Computed values

When HNMe2 adsorbed on hydroxylated monoclinic HfO2(-111), with 2.3 terminal OH, 2.3 bridging OH and 2.3 H2O per nm² (adsorbed as the whole molecule, 0.76 per square nanometre) is calculated with r²SCAN+rVV10, the shortest bond from adsorbate N to surface Hf is 2.48 Å and the largest change in C-N bond length on adsorption is 0.027 Å.